Simulation summary

formula & case & theory & remark & result \\
\hline
clean a-InGaZnO4 & etch step HCl(g) → Cl (on 2 Zn) + H (on 1 O) (HCl splitting its H-Cl bond, starting over Ga and O), A = 1.16 nm² per surface cell & r2SCAN+rVV10 & not checked against measurements; no saddle was found; one patch of a glass that a learned potential made; the barrier from the intact adsorbed state is unknown & activation barrier (from the start of the path) 0.00 eV \\
bare Si(100), with buckled dimers (p(2×2)) & etch step (*Si)2(*SiBr)SiBr → the surface without it + SiBr2(g) (SiBr2 leaving, with its neighbour's Br; once the site has reacted with 1 Br2), 1.18 nm² cell & RPBE//r2SCAN+rVV10 & r2SCAN+rVV10 missed its lab check on barriers; a higher saddle may lie on the way; for the first to leave a perfect terrace; it's only for a move to another site; the saddle covers only part of the step; the saddle may be that of another motion & activation barrier 2.73 eV; reverse barrier (from the adsorbed products) 0.38 eV; overall barrier (largest rise from any state to a later one, desorption included) 4.22 eV \\
β-phase ZrF4(100) & ligand transfer F* + AlCl(CH3)2 → CH3* + AlFCl(CH3), which hands CH3 to a top Zr atom (originally bonded to 6 F; already with 2 CH3 in place of as many F), A = 1.54 nm² per surface cell & RPBE//r2SCAN+rVV10 & r2SCAN+rVV10 missed its lab check on barriers; a higher saddle may lie on the way; a lower path may exist; the barrier may be largely the molecule's release from another site; the saddle may be that of another motion; this method's largest rise lies between other states & activation barrier (from the adsorbed state) 1.44 eV; transition-state energy (relative to the separated reactants) 1.36 eV; reverse barrier (from an intermediate) 0.76 eV \\
clean Ru(0001) & reaction HfCp(NMe2)3 → C11H22HfN3* + H* (by C-H scission; HfCp(NMe2)3 = (cyclopentadienyl)tris(dimethylamido)hafnium) at a full inhibitor layer of CF3COOH (bound by CF3COOH → C2O2F3* + ½ H2; 6.3 per nm²), less one molecule per cell,, slab cell with a surface area of 1.57 nm² & rev-vdW-DF2//r2SCAN+rVV10 & not checked against measurements; the adsorbed precursor is ionized, so this holds only at about one per cell & activation barrier (from the adsorbed state) 1.91 eV \\
hydroxylated α-cristobalite SiO2(101) (4.9 OH/nm², single silanols) & etch step (*O)3GeF + HF(g) → (*O)2GeF2 + *OH (HF breaking the Ge-O back bond; Ge in place of the reacting Si atom), 1.63 nm² slab model & RPBE//r2SCAN+rVV10 & r2SCAN+rVV10 missed its lab check on barriers; a lower path may exist & activation barrier (from the adsorbed state) 1.51 eV; transition-state energy (relative to the separated reactants) 1.16 eV; reverse barrier 1.11 eV \\
β-Si3N4(0001) with 6.0 NH2 and 6.0 NH per nm² & reaction N-MoF5* + NH3 → N-MoF4(NH2)* + HF (co-reactant's ligand exchange; following N-H* + MoF6 → N-MoF5* + HF; the grafted Mo is bonded to one N of the surface; one surface proton has also moved), 1.50 nm² cell & rev-vdW-DF2//r2SCAN+rVV10 & r2SCAN+rVV10 missed its lab check on barriers; the saddle may be that of another motion & activation barrier (from the adsorbed state) 0.66 eV; transition-state energy (relative to the separated reactants) 0.23 eV; reverse barrier (from the adsorbed products) 0.16 eV; overall barrier (largest rise from any state to a later one, desorption included) 1.03 eV \\
H-covered Si(001)-2×1, with one P atom just under the site & reaction BH3(g) + H* → BH2* + H2(g) (exchange with a surface group; the two bonds swap partners) at a surface Si atom, 2.36 nm² cell & rev-vdW-DF2//r2SCAN+rVV10 & not checked against measurements; a higher saddle may lie on the way; the saddle covers only a later part of the step & activation barrier (from the adsorbed state) 0.63 eV; transition-state energy (relative to the separated reactants) -0.21 eV \\
Mo(110), with half a layer of O in threefold hollows (2×1) & reaction NH3 → NH2* + H* (dissociative adsorption), 1.12 nm² cell & rev-vdW-DF2//r2SCAN+rVV10 & r2SCAN+rVV10 missed its lab check on barriers & activation barrier (from the adsorbed state) 0.99 eV; transition-state energy (relative to the separated reactants) -0.10 eV; reverse barrier 0.61 eV \\
Si(001)-(2×1):H surface, apart from the reacting sites & reaction GeH3* → GeH* + H2(g) (elimination from an adsorbed fragment; the group's H leaves with one of its own H atoms) at the two atoms of one dimer (Ge-GeH3 and Ge-H), lateral cell area of 2.36 nm² & RPBE//r2SCAN+rVV10 & not checked against measurements; a lower path may exist & activation barrier 1.81 eV; reverse barrier (from the adsorbed products) 0.60 eV \\
a-HfO2 with a surface OH coverage of 6.7 per nm² & reaction MeSH → SMe* + H* (by S-H scission; MeSH = methanethiol), slab cell with a surface area of 1.19 nm² & ωB97M-V//r2SCAN+rVV10 & r2SCAN+rVV10 missed its lab check on barriers; one patch of a glass that a learned potential made; other bonds change too & activation barrier (from the adsorbed state) 0.60 eV; transition-state energy (relative to the separated reactants) -0.29 eV \\
amorphous Al2O3 surface with 7.2 OH nm⁻² & etch step *Al + *OH + HF(g) + NH3(g) → *Al-F + H2O(g) + NH3(g) (HF turning OH into H2O, with NH3 as the proton's relay), A = 1.11 nm² per surface cell & HSE06-D3(BJ)//r2SCAN+rVV10 & not checked against measurements; a barrierless path may exist; one patch of a glass that a learned potential made; the surface is metastable, as it has a lower form & activation barrier (from the adsorbed state) 0.36 eV; transition-state energy (relative to the separated reactants) -1.25 eV; reverse barrier (from the adsorbed products) 0.43 eV; overall barrier (largest rise from any state to a later one, desorption included) 1.06 eV \\
clean Cu(111) & reaction MoO2Cl2 → MoO2Cl* + Cl* at a full inhibitor layer of pyridine (bound by pyridine → C5H4N* + ½ H2; 4.7 per nm²), slab cell with a surface area of 1.48 nm² & r2SCAN+rVV10 & not checked against measurements; the adsorbed precursor is ionized, so this holds only at about one per cell; the inhibitors move aside, over an unknown barrier & activation barrier (from the adsorbed state) 1.63 eV \\
bare WC(0001), ending in W & reaction aniline → C6H6N* + H* (by C-H scission), 0.88 nm² cell & r2SCAN+rVV10 & this method missed its lab check on barriers & activation barrier (from the adsorbed state) 1.21 eV; transition-state energy (relative to the separated reactants) -2.10 eV \\
clean W(110) & reaction Hf(NMe2)4 → C8H23HfN4* + H* (by C-H scission; Hf(NMe2)4 = tetrakis(dimethylamido)hafnium) at a full inhibitor layer of methoxytrimethylsilane (bound by SiMe3(OMe) → SiC4H11O* + ½ H2; 2.7 per nm²), less one molecule per cell,, slab cell with a surface area of 1.48 nm² & optB88-vdW//r2SCAN+rVV10 & not checked against measurements; its electronic state is in doubt & activation barrier (from the adsorbed state) 0.86 eV \\
Cl-covered Si(001)-2×1, with one C atom just under the site & reaction GeH4(g) + Cl* → H* + GeH3Cl(g) (exchange with a surface group; the two bonds swap partners) at a surface Si atom, 2.36 nm² cell & RPBE//r2SCAN+rVV10 & not checked against measurements & activation barrier (from the adsorbed state) 2.08 eV; transition-state energy (relative to the separated reactants) 2.16 eV; reverse barrier (from the adsorbed products) 2.15 eV; overall barrier (largest rise from any state to a later one, desorption included) 2.16 eV \\
bare Pt(111) & reaction aniline → C6H6N* + H* (by C-H scission), 1.07 nm² cell & rev-vdW-DF2//r2SCAN+rVV10 & r2SCAN+rVV10 missed its lab check on barriers; its electronic state is in doubt & activation barrier (from the adsorbed state) 1.50 eV; transition-state energy (relative to the separated reactants) -0.67 eV \\